Calculated properties

Calculations on the (S_{C} + Mg_{C}) complex in C (space group Fd-3m, no. 227) (charge -1, spin 1/2, about Cs symmetry, nucleus: C with 3 C at 1.47 to 1.52 Å and 1 Mg at 1.80 Å, 2.61 Å from the atom with the most spin) with PBEsol on HSE06 geometries (remark: this charge is never the stable one; probably depends on the cell's size) yield an isotropic ¹³C hyperfine coupling constant of 21.3 MHz, a b(¹³C) (where A∥ = a + 2b) of 2.11 MHz and a net spin within the atom's Voronoi cell of 0.026 electrons.
With HSE06 + one-dimensional multiphonon theory, we obtain for the Mg_{Si} defect in 3C-SiC (net spin 2 μB at charge 0 and 1 μB at charge -1) (remark: from an extrapolated curve; other routes probably dominate; such values missed their lab check badly, and real capture can be far faster) a direct multiphonon hole capture cross-section at 150 K, charge state -1 of 9.4e-15 cm², a direct multiphonon hole capture cross-section at 450 K, charge state -1 of 5.1e-15 cm², a hole capture coefficient Cp at 300 K by direct multiphonon capture, initial charge state -1 of 5e-08 cm³/s and an activation energy of the hole capture cross section near 300 K for charge state -1 of -0.01 eV.
Calculations on ZnTe (F-43m) with Ga on 3.12% of the Zn sites (5.6×10²⁰ cm⁻³) (periodic array of neutral dopants, at the undoped r2SCAN+rVV10 lattice, no spin-orbit coupling) with TASK on r2SCAN geometries (remark: not checked against measurements) yield a theoretical mean energy of the majority-spin Ga s level in the gap relative to the VBM of 1.83 eV, a theoretical lower edge of the majority-spin Ga s in-gap level relative to the valence band maximum of 1.57 eV, a theoretical top of the majority-spin Ga s impurity band in the band gap, measured from the valence band maximum of 1.90 eV, an electron filling of the spin-majority Ga s-derived gap level of 100 % and a Ga weight of the majority-spin Ga s gap level of 31 %.
With r2SCAN-D4//PBE0-D3(BJ), we obtain for the gas-phase reaction CH2CCHNCH2 → CH2NCHCCH + H (remark: not checked against measurements) a ΔrH(298 K) of 334.4 kJ mol⁻¹.
With PBE0-D3(BJ) on r2SCAN+rVV10 geometries, we obtain for the reaction Si-O + H2 → Si-H + H-O of one molecule with one Si-O bond in amorphous Hf2Si2O5N2 (at one 1.66 Å bond picked as typical, with the attacked Si bonded to 2 O and 2 N, and the leaving O to 1 Si and 2 Hf at angles of 92° and 97° to the bond) (remark: a learned potential made the glass) a theoretical Γ-point band gap of the cell before the molecule is introduced of 5.32 eV, a theoretical Γ–Γ gap of the periodic cell at the reactant-complex geometry of 5.35 eV and a theoretical band gap Eg of the simulation cell (Γ point, product) of 5.31 eV.
With RPBE on rescaled r2SCAN geometries, we obtain for the interstitial-substitutional C-F pair, with F replacing Ir and displaced from the ideal lattice site, in Ir (space group Fm-3m, no. 225) (108-site supercell) (remark: not checked against measurements; may include binding to the vacancy beside F; the interaction reaches far, so further shells and periodic images may matter; only an order of magnitude, with no vibrational entropy) a log₁₀ Keq for the pairing reaction X + Y ⇌ XY at 100 °C (dilute limit, concentrations normalized per host atom) of 16.4 and a log₁₀ Keq for the pairing reaction X + Y ⇌ XY at 400 °C (dilute limit, concentrations normalized per host atom) of 9.1.
With r2SCAN+rVV10, we obtain for wurtzite ZnO with S on 8.33% of the anion sites (stress-free, Zn48O44S4 cell) a volume/cation of 24.41 Å³, a ratio of lattice constants c/a of 1.615 and a u_avg (wurtzite internal parameter) of 0.3788.
Calculations on the surface reaction O3_ads → O2_ads + O_ads on single-crystal Ni(111) with RPBE//rev-vdW-DF2 (remark: a stray imaginary mode, so a lower structure may lie near; it probably has a faster way to split; no saddle, as the path falls straight to the products; further bonds break past the saddle) yield a ΔE_max of the proposed path vs. adsorbed reactant of 0.00 eV.
Calculations on a surface O atom (bonded to H and Si, and to Ga of the adsorbate; donating an H bond to O; 0.1 Å below the adsorbate-free surface's top heavy atom) beside the adsorbed product of the step O-Ga(NMe2)2* + H → O-Ga(NMe2)(NMeCH2)* + H2 (earlier: Ga(NMe2)3 monomer binds at O-H and loses NMe2 as HNMe2) on silanol-terminated SiO2 (α-cristobalite, (101) face) with 4.9 single ≡Si–OH sites per nm² (coverage 0.61 per nm²) with PBEsol ΔSCF on r2SCAN+rVV10 geometries (remark: its lab check passed, but had no case like this; the product may have lower forms) yield a binding energy Eb of the oxygen 1s level with respect to the vacuum level of the surface without adsorbates (calibrated to one measured line) of 539.53 eV and an O 1s binding energy shift relative to the substrate peak of 1.59 eV.
Calculations on the defect pair of titanium and off-center fluorine, each replacing one aluminum atom, in Al (space group Fm-3m, no. 225) (108-site supercell, 3.61 Å apart, on lattice sites 4.88 Å apart, sharing 2 host neighbours, F beside 3 Al) with PBEsol on rescaled r2SCAN geometries (remark: the same calculation in r2SCAN missed its lab check on indium's pairs in Cu and Ag; may include binding to the vacancy beside F; the interaction reaches far, so further shells and periodic images may matter; may not be converged with the k-mesh) yield a pair binding energy (positive when binding is favorable) of 0.063 eV.
With r2SCAN on HSE06 geometries, we obtain for the (Zr_{Al} + Mg_{Al}) complex in sapphire (Al2O3) (charge -1, spin 1/2, about C1 symmetry, nucleus: O with 3 Al at 1.80 to 1.95 Å and 1 Zr at 2.09 Å, 2.09 Å from the atom with the most spin) (remark: in a test radical the isotropic part was over 25% off the all-electron value) a ¹⁷O Fermi contact term of -5.08 MHz and a ¹⁷O anisotropic hfi parameter (A∥ − a)/2 of -5.95 MHz.
Calculations on a Zn atom (bonded to 5 O; to 6 O without the defect; 2.47 Å from the defect) at an O vacancy (charge +2; the missing O was bonded to 2 In and 2 Zn; nearest metals In at 2.2 Å, Zn at 2.5 Å, Zn at 2.5 Å, Zn at 2.9 Å and Zn at 3.2 Å) in amorphous In-Ga-Zn oxide (In:Ga:Zn = 5:1:6) with r2SCAN (remark: not checked against measurements; a learned potential made the glass; includes a lasting rearrangement of the glass; without the cell's charged background, about 0.2 eV higher per unit of positive charge; with the core hole its sign may differ) yield an initial-state contribution to the Zn 1s binding energy shift from the average over Zn atoms in the defect-free film of -0.14 eV and a defect-induced initial-state shift in the Zn 1s binding energy of the same atom of 0.10 eV.
Calculations on the reaction Ni* + 2 F* + 2 PMe3(g) → Ni vacancy + NiF2(PMe3)2(g) at a top Ni atom (originally bonded to 5 F) on NiF2(110) (1.20 nm² cell) with HSE06-D3(BJ)//r2SCAN+rVV10 (remark: not checked against measurements) yield an overall ΔE per removed atom of 2.46 eV.
With r2SCAN with semicore states, we obtain for an O atom (bonded to 3 In and 1 Ga at 1.89 to 2.33 Å) in a-In-Ga-O (cation ratio In:Ga = 1:5) (defect-free, quenched sample 5) (remark: such values missed their lab check; a learned potential made the glass) an oxygen-17 quadrupolar coupling C_Q of -3.62 MHz.
With HSE06 on r2SCAN geometries, we obtain for an O atom (bonded to 2 Ga and 1 Zn; 3.21 Å from the defect) at an O vacancy with one H 2.5 Å away (charge -1; as H on metal; the missing O was bonded to 1 Ga and 2 Zn; the metals nearest to the vacant site are Ga at 1.6 Å, Zn at 1.7 Å, Zn at 2.2 Å, Ga at 2.9 Å and Ga at 3.3 Å) in a-Ga-Zn-O (cation ratio Ga:Zn = 1:1) (remark: such values missed their lab check; a learned potential made the glass; metals trap two of the electrons) an oxygen-17 quadrupolar coupling C_Q of -3.51 MHz.
With r2SCAN+rVV10, we obtain for RuCp2 adsorbed on Pt(111), with a quarter layer of O in fcc hollows (2×2) (coverage 0.94 per nm², intact) (remark: not checked against measurements; the program warned about an electronic state; partly dissociated, with a bond stretched by over 18%; a bond of the surface opens) a binding energy to the surface (negative if bound) of -1.67 eV.
With r2SCAN-D4//ωB97X-D3(BJ), we obtain for the gas-phase ion-pair formation e⁻ + GaMe3(py) → GaMe2(py)⁺ + CH3⁻ + e⁻ (py: pyridine) (remark: not checked against measurements) a thermodynamic energy threshold E_thr at 0 K of 7.78 eV.
With B3LYP-D4/C-PCM, we obtain for the intermediate in the aqueous oxidation of the Al-P bond of Al(OH)2(H2O)-PH2 (a cluster model of AlP) by Br2 (3 further explicit waters, etchant at 1 mol/L, multistep oxidation; at this point: with the bond whole and no new group other than water on the metal after the oxidant has split) an aluminum–phosphorus separation along the bond to the leaving group of 2.569 Å.
With HSE06-D3(BJ)//r2SCAN+rVV10 with a CCSD(T) cluster correction, we obtain for the etch step (*GeH)(*Si)2Si(OH) + HF(g) → (*GeH)(*Si)2SiF + H2O(g) (HF replacing OH) on Si0.5Ge0.5(100) with coadsorbed OH (on every dimer Si) and H (on every dimer Ge) in an alternating-side pattern along the row (at the Si that starts bonded to O at 1.66, Si at 2.35, Si at 2.36 and Ge at 2.47 Å, whose 1.66 Å bond breaks, 1.22 nm² cell) (remark: r2SCAN+rVV10 missed its lab check on barriers; one random arrangement of the alloy) an activation energy from the adsorbed state of 1.31 eV, a transition state energy ETS referenced to the free reactants of 0.71 eV and an activation energy of the reverse reaction starting from the adsorbed products of 1.50 eV.
With r2SCAN+rVV10 on rev-vdW-DF2 geometries, we obtain for an ordered monolayer of the thiol C12H23F3S (R-SH → RS* + ½ H2, R = 12,12,12-trifluorododecyl) on clean NiAl(110) surface (2.89 molecules per nm², 1 per cell) (remark: this kind of calculation missed its lab check; such changes were mostly too negative) a WF shift vs. uncoated substrate of -0.28 eV.
Calculations on an ordered monolayer of C6H6O (R-OH → RO* + ½ H2, R = phenyl) on bare Ru(0001) (3.97 molecules per nm², 2 per cell) with BEEF-vdW on rev-vdW-DF2 geometries (remark: not checked against measurements) yield a surface work function prior to functionalisation of 5.24 eV.
Calculations on a C atom (in C6H15O3Si; bonded to 3 H and C; one of 3 alike) of reacted Si(OEt)4 (split into C6H15FO3Si (with F from the slab, with no bond to the surface) and C2H5O (on Si)) on Si(100)-(2×1):F with F–Si–Si–F dimers (coverage 0.85 per nm²) with r2SCAN on r2SCAN+rVV10 geometries (remark: other products may be lower) yield a ground-state partial charge on C from Bader analysis of 0.03 e, a Bader charge on core-ionised C, counting the hole's positive charge of -1.10 e, an extra electrons in the adsorbate's Bader volumes with the core hole relative to the ground state (overestimate of charge transfer) of 0.06 and an initial-state ΔBE(C 1s) range across like atoms (max − min) of 0.15 eV.
With RPBE//r2SCAN+rVV10, we obtain for the etch reaction MnCl2(s) + PF3(g) → MnCl2(PF3)(g) of bulk MnCl2 crystal (space group R-3m) (remark: only r2SCAN+rVV10 has a lab check's verdict) an overall ΔE per removed atom of 0.81 eV.
Calculations on the RuO(OH)2F2···H2O precursor complex on the gas-phase protolysis pathway to RuO(OH)3F + HF (singlet) with ωB97X-D3(BJ) yield a separation of the hydrogen and fluorine atoms between which the reaction forms a bond of 2.03 Å and a MBO of the H–F bond that forms in the reaction of 0.03.
With RPBE on r2SCAN geometries, we obtain for iron impurity atoms dissolved in VN (space group P-6m2, no. 187) (rich limits set by the pure elements or spontaneous vacancies, ignoring other compounds) (remark: the same calculation in r2SCAN missed its lab check) an equilibrium activation energy for diffusion by the V vacancy mechanism, relative to its most stable site (V-rich limit) of 6.16 eV and an activation energy for V-vacancy-mediated diffusion at equilibrium under N-rich conditions, referenced to the most stable site of 4.22 eV.
With r2SCAN, we obtain for cleavage on the (100) plane of BeTe (space group F-43m) (cut between atomic planes 1.42 Å apart, with Be outermost on one side and Te on the other) an unrelaxed separation energy at an opening displacement of 1.05 Å of 1.746 J m-2, an unrelaxed separation energy at an opening displacement of 1.4 Å of 2.467 J m-2, an unrelaxed separation energy at an opening displacement of 1.9 Å of 3.129 J m-2, an unrelaxed separation energy at an opening displacement of 2.6 Å of 3.438 J m-2 and an unrelaxed separation energy at an opening displacement of 3.6 Å of 3.571 J m-2.
With r2SCAN, we obtain for an unsupported nanowire of diameter 0.61 nm with its axis along [010], made of Ru2Si (space group Pnma, no. 62) (9 atoms per repeat, as Ru6Si3) (remark: magnetic here, unlike the bulk, perhaps spuriously; a lower magnetic state may have been missed) a g(EF), electronic density of states per atom at the Fermi level of 0.406 states/(eV atom).
Calculations on the In(CH3O)2F···CH3OH precursor complex on the gas-phase protolysis pathway to In(CH3O)3 + HF (singlet) with ωB97M-V//ωB97X-D3(BJ) (remark: not checked against measurements) yield an enthalpy at 298 K with respect to the infinitely separated reactants of -84.8 kJ mol⁻¹.
Calculations on a W atom (in C10H24N3W; bonded to 3 N, and to N of the surface) of the adsorbed product of the step W(NtBu)2(NMe2)2 → W(NtBu)2(NMe2)* + NMe2* on bare TiN(100) (coverage 0.86 per nm²) with RPBE ΔSCF on r2SCAN+rVV10 geometries (remark: its lab check passed, but had no case like this; its calibration, in a metal, may not carry over; the product may have lower forms; less sure for a transition metal in a compound) yield an EB(W 4f7/2) (EF = 0, calibrated to one experimental line) of 32.42 eV.
Calculations on the (Ti_{Zr} + Ga_{Zr}) complex in baddeleyite (ZrO2) (charge 0, spin 1/2, about C1 symmetry, nucleus: O with 1 Ti at 2.08 Å and 3 Zr at 2.19 to 2.38 Å, 2.47 Å from the atom with the most spin) with DD-PBE0 on HSE06 geometries (remark: a lower, rearranged state exists) yield a ¹⁷O Fermi contact term of -21.1 MHz, a ¹⁷O anisotropic hfi parameter (A∥ − a)/2 of -13.0 MHz and a net spin within the atom's Voronoi cell of 0.075 electrons.
With LAK on r2SCAN geometries, we obtain for a Ga atom (bonded to 6 O; 3.99 Å from the defect) at an O vacancy holding one H (charge +1; as H on metal; the missing O was bonded to 2 Ga and 1 Zn; nearest metals Zn at 1.9 Å, Ga at 2.0 Å, Ga at 2.4 Å, Zn at 3.2 Å and Ga at 3.3 Å) in amorphous Ga-Zn oxide (Ga:Zn = 1:2) (remark: such values missed their lab check; a learned potential made the glass) a ⁷¹Ga quadrupolar coupling constant C_Q of -19.7 MHz.
Calculations on the reaction Cu* + Cl* + NH3(g) → Cu(NH2)* + HCl(g) at a top Cu atom (originally bonded to 4 Cl) on CuCl2(001) (1.67 nm² cell) with rev-vdW-DF2//r2SCAN+rVV10 (remark: not checked against measurements; a lower magnetic state may exist; its electronic state is in doubt) yield a reaction energy of the ligand uptake step of 0.44 eV.